Calculated properties

[rSCAN] gallium selenide (GaSe), 2D sheet: VBM depth below vacuum = 6.1 eV
[PBE+rVV10L] In₆TeSSe₄, 2D sheet, +1.6% in-plane uniaxial strain perpendicular to the shortest lattice vector (remark: doubtful): VBM depth below vacuum = 5.8 eV
[r2SCAN] gallium(II) sulfide (GaS), 2D sheet: VBM depth below vacuum = 6.5 eV
[r2SCAN] Sn₂SSe₃, 2D sheet: VBM depth below vacuum = 6.3 eV
[HSE06@PBE] Sn₂STe, 2D sheet, ε_biax = +4% in plane: VBM depth below vacuum = 4.6 eV
[PBE] PbZnTe₂, 2D sheet, ε_biax = +1% in plane: VBM depth below vacuum = 5.5 eV
[PBE0@PBE] BiSbTe₃, 2D sheet (remark: doubtful): VBM depth below vacuum = 5.8 eV
[AM05] Hg₂CrO₄, 2D sheet, constrained to the Hg₂MoO₄ lattice (remark: doubtful): VBM depth below vacuum = 6.8 eV
[LDA] antimony(III) telluride (Sb₂Te₃), 2D sheet: VBM depth below vacuum = 5.2 eV
[r2SCAN+SOC] InGaS₂, 2D sheet, constrained to the InGaSe₂ lattice (remark: doubtful): VBM depth below vacuum = 6.3 eV
[PBE] Sn2SiGeSe8, sheet, +4.8% biaxial strain in its plane: VBM depth below vacuum = 6.1 eV
[SCAN] boron antimonide (BSb), 2D sheet: VBM depth below vacuum = 4.6 eV
[LDA] BaIn₂Te₄, 2D sheet, constrained to the BaBi₂Te₄ lattice: VBM depth below vacuum = 5.9 eV
[PBEsol] HfSSe, 2D sheet: VBM depth below vacuum = 5.7 eV
[rev-vdW-DF2] WTeSe, 2D sheet: VBM depth below vacuum = 4.9 eV
[r2SCAN] Mo3S4Se2, sheet, -1% biaxial strain in its plane (remark: doubtful): VBM depth below vacuum = 6.2 eV
[rSCAN] WMoSe₄, 2D sheet: VBM depth below vacuum = 5.4 eV
[PBE] MgSc2Se4, sheet: VBM depth below vacuum = 5.7 eV
[WC] SnPtSe₄, 2D sheet: VBM depth below vacuum = 5.5 eV
[LDA] Ga₂TeSe, 2D sheet (remark: doubtful): VBM depth below vacuum = 5.6 eV
[PBEsol] WMo₂S₆, 2D sheet, ε_biax = +0.8% in plane: VBM depth below vacuum = 5.9 eV
[PBE0@PBE] HfZrS₄, 2D sheet, ε_biax = +1.5% in plane: VBM depth below vacuum = 7.4 eV
[AM05] indium monosulfide (InS), 2D sheet, +1.2% uniaxial strain along the shortest lattice vector: VBM depth below vacuum = 6.3 eV
[HSE06@PBE] W₂MoS₅Se, 2D sheet, uniaxially strained by +1% along a shortest lattice vector, transverse dimensions unchanged (remark: doubtful): VBM depth below vacuum = 6.0 eV
[PBEsol] cesium selenide (Cs₂Se), 2D sheet: VBM depth below vacuum = 2.4 eV
[HSE06@PBE] HfZrSe₄, 2D sheet, ε_biax = +1.6% in plane: VBM depth below vacuum = 6.1 eV
[LAK] Pb₃GeSe₄, 2D sheet (remark: doubtful): VBM depth below vacuum = 3.9 eV
[r2SCAN] GeSb2Se2Te2, sheet (remark: doubtful): VBM depth below vacuum = 4.7 eV
[HSEsol] Bi2SeTe2, sheet: VBM depth below vacuum = 5.9 eV
[r2SCAN] CIPSe (CuInP₂Se₆), 2D sheet, -2% uniaxial strain along the shortest lattice vector (remark: doubtful: the cell may not be fully relaxed): VBM depth below vacuum = 5.1 eV
[MS2] TiSSe, 2D sheet, constrained to the SnSSe lattice (remark: doubtful): VBM depth below vacuum = 6.1 eV
[r2SCAN] PbSe, sheet, -1% uniaxial strain in its plane, at right angles to a shortest lattice vector: VBM depth below vacuum = 4.6 eV